DFT results

r2SCANh predicts that tetragonal perovskite SnSrO₃ has a high-frequency dielectric constant ε∞ of 3.77, a lowest optical phonon frequency at Γ of -70 cm-1 and a highest phonon frequency at Γ with the non-analytical term correction of 793 cm-1. r2SCANh gives barium titanium oxide (Ba₄Ti₁₁O₂₆) [P1] a high-frequency dielectric constant ε∞ of 4.61, a lowest optical phonon frequency at Γ of 61 cm-1 and a highest phonon frequency at Γ with the non-analytical term correction of 942 cm-1. PBE0 predicts that LiBeBO3 [P-1] has a high-frequency dielectric constant ε∞ of 2.56, a lowest optical phonon frequency at Γ of 150 cm-1 and a highest phonon frequency at Γ with the non-analytical term correction of 1528 cm-1. r2SCANh gives calcium tantalum oxide (Ca₄Ta₂O₉) [P3̄c1] a high-frequency dielectric constant ε∞ of 3.50, a lowest optical phonon frequency at Γ of 68 cm-1 and a highest phonon frequency at Γ with the non-analytical term correction of 788 cm-1.